Computed values

InAu₃Sr₂Ge₄ (P-4m2, tetragonal); r²SCAN; spectral position of the reflectivity minimum 400 nm; dip reflectivity R_dip 46 %
Y₃CaS₄ (Pmmm, orthorhombic); r²SCAN; spectral position of the reflectivity minimum 400 nm; dip reflectivity R_dip 4 %
ZnRh₄Hf₃ (P4/mmm, tetragonal); r²SCAN; spectral position of the reflectivity minimum 530 nm; dip reflectivity R_dip 37 %
Al₉Y₂Ca (R-3m, rhombohedral); r²SCAN; spectral position of the reflectivity minimum 510 nm; dip reflectivity R_dip 62 %
In₄Pt₃Ba (R-3m, rhombohedral); r²SCAN; spectral position of the reflectivity minimum 440 nm; dip reflectivity R_dip 42 %
AgPd₂Sc₃ (P4/mmm, tetragonal); r²SCAN; spectral position of the reflectivity minimum 460 nm; dip reflectivity R_dip 22 %
IrRuHf₂ (P4/mmm, tetragonal); r²SCAN; spectral position of the reflectivity minimum 510 nm; dip reflectivity R_dip 40 %
CuCaBaGeSi₂ (Fmmm, orthorhombic); r²SCAN; spectral position of the reflectivity minimum 430 nm; dip reflectivity R_dip 41 %
InPd₆O₈ (Fm-3m, cubic); r²SCAN; spectral position of the reflectivity minimum 480 nm; dip reflectivity R_dip 29 %
RhHoSi (Pnma, orthorhombic); r²SCAN; spectral position of the reflectivity minimum 630 nm; dip reflectivity R_dip 42 %
Zn₂Cu₄Y₃ (Amm2, orthorhombic); r²SCAN; spectral position of the reflectivity minimum 620 nm; dip reflectivity R_dip 48 %
YTe₂Se (Cmcm, orthorhombic); r2SCAN+rVV10; spectral position of the reflectivity minimum 420 nm; dip reflectivity R_dip 27 %
Ti2IrPt (P4/mmm); r²SCAN; spectral position of the reflectivity minimum 410 nm; dip reflectivity R_dip 51 %
IrCaBa₂ (Immm, orthorhombic); r2SCAN+rVV10; spectral position of the reflectivity minimum 530 nm; dip reflectivity R_dip 37 %
VCr (Imma); r²SCAN; spectral position of the reflectivity minimum 740 nm; dip reflectivity R_dip 46 %
Ga₂Rh₂MgSr (P-3m1, trigonal); r²SCAN; spectral position of the reflectivity minimum 670 nm; dip reflectivity R_dip 55 %
BaSr3Ir (Cmcm); r2SCAN+rVV10; spectral position of the reflectivity minimum 390 nm; dip reflectivity R_dip 34 %
SnRuCa (P4/nmm, tetragonal); r²SCAN; spectral position of the reflectivity minimum 540 nm; dip reflectivity R_dip 39 %
Mg₈Sr₃Na (R3m, rhombohedral); r²SCAN; spectral position of the reflectivity minimum 420 nm; dip reflectivity R_dip 60 %
Bi₂PbO₆ (P4₂/mnm, tetragonal); r²SCAN; spectral position of the reflectivity minimum 610 nm; dip reflectivity R_dip 13 %
Sn₃Ca₄Sr₃N₂ (Cmmm, orthorhombic); r²SCAN; spectral position of the reflectivity minimum 690 nm; dip reflectivity R_dip 36 %
SrLaY2Ru (P4/mmm); r²SCAN; spectral position of the reflectivity minimum 580 nm; dip reflectivity R_dip 43 %
Ga₈ZnAg₂ (C2/m, monoclinic); r²SCAN; spectral position of the reflectivity minimum 540 nm; dip reflectivity R_dip 73 %
Ti4Ir3Cu (Fmmm); r²SCAN; spectral position of the reflectivity minimum 480 nm; dip reflectivity R_dip 44 %